Simulation summary

formula; symmetry; functional; result
Ca2InO3F; P4/nmm, no. 129; r²SCAN; "conduction-band effective mass parallel to the ab plane 0.35 m_e; electron effective mass along the c axis 0.63 m_e"
Cs2BeTiS4; Fddd, no. 70; r²SCAN+rVV10 shifted to the HSE06 gap; "refractive index n (λ → ∞) 2.04; high-frequency dielectric constant ε_∞ 4.14; RI at 589 nm 2.13; static electronic birefringence 0.173; optical birefringence at 589 nm 0.223; Abbe value 15"
Zn2(BO3)Br; R-3c; r²SCAN + SOC; "valence-band spin-splitting energy 0.00 meV; spin-splitting coefficient α_VB 0.00 eV Å; spin splitting of the conduction band 0.00 meV; CB spin-splitting coefficient α 0.00 eV Å"
Cu2CdGeTe2Se2; Fmm2, no. 42; r²SCAN+rVV10; "absorptance averaged over the solar spectrum in the opaque limit 67 %; light transmittance τ_v of a 10 nm layer 57 %; width of the hyperbolic region 0.00 eV; avg. Im ε_inter for λ from 800 to 2500 nm 5.7"
K2MoO3S; C2/m; r²SCAN; "Mo–O nearest-neighbor distance 1.75 angstrom; Mo–S nearest-neighbor distance 2.24 angstrom; K–O nearest-neighbor distance 2.73 angstrom"
cadmium pyrovanadate; P-1, no. 2; r²SCAN; "average QTAIM charge of Cd 1.44 e; average QTAIM charge of V 2.28 e; average QTAIM charge of O -1.06 e"
C6H18Cl2O6P2Pd; Cc; r²SCAN+rVV10 shifted to the HSE06 gap; "direct absorption edge (α = 1 μm⁻¹) 4.57 eV; calculated absorption threshold measured from the band-gap energy 0.02 eV; direct absorption edge (α = 10 μm⁻¹) 4.60 eV; optical absorption coefficient for vertical transitions at a wavelength of 589 nm 0.00 per μm; η_max of an ideal 0.5 μm thick solar cell (direct transitions only) 0.0 %"
BiMnWO6; Cc, no. 9; r²SCAN+U; "11 component of the elastic stiffness tensor in Voigt notation 230 GPa; 12 component of the elastic stiffness tensor in Voigt notation 80.6 GPa; 13 component of the elastic stiffness tensor in Voigt notation 53.0 GPa; 22 component of the elastic stiffness tensor in Voigt notation 181 GPa; 23 component of the elastic stiffness tensor in Voigt notation 36.0 GPa; 33 component of the elastic stiffness tensor in Voigt notation 82.3 GPa"
MnSnS4; P2/m, no. 10; r²SCAN+rVV10; "K/G 1.62; longitudinal wave speed c_L 4.13 km/s; transverse acoustic velocity 2.41 km/s; average sound velocity 2.67 km/s; T_Debye 289 K; minimum lattice thermal conductivity 0.66 W/m-K"
Ca2Rh3Si; P63/mmc, no. 194; r²SCAN; volume 17.1 Å³ per atom
Hf2NbPt; P4/mmm, no. 123; r²SCAN; ρλ along the worst axis 14.8 ×10⁻¹⁶ Ω m²
CuSe2O5; Pbcn; r²SCAN+U; "average QTAIM charge of Cu 1.35 e; average QTAIM charge of Se 2.10 e; average QTAIM charge of O -1.11 e"
SrNi2B2; Cmcm, no. 63; r²SCAN; volume 15.0 Å³ per atom
Cu2HgSnTe2Se2; Fmm2, no. 42; r²SCAN+rVV10; volume 27.0 Å³ per atom
MgCd2ZnTe4; I-4; r²SCAN+rVV10; "electron occupation of the 4d subshell per cadmium atom 10; centroid of the occupied Cd 4d PDOS (E_VBM = 0) -8.18 eV; electron occupation of the 3d subshell per zinc atom 10; centroid of the occupied Zn 3d PDOS (E_VBM = 0) -6.59 eV; electron occupation of the 5s subshell per tellurium atom 1.9; centroid of the occupied Te 5s PDOS (E_VBM = 0) -10.68 eV"
SrLa5Se8; I-4, no. 82; r²SCAN+rVV10; "4d-projected local density of states at the Fermi level per eV per strontium atom 0.22; 5d-projected local density of states at the Fermi level per eV per lanthanum atom 1.07; 4f-projected local density of states at the Fermi level per eV per lanthanum atom 0.37; 4p-projected local density of states at the Fermi level per eV per selenium atom 0.067"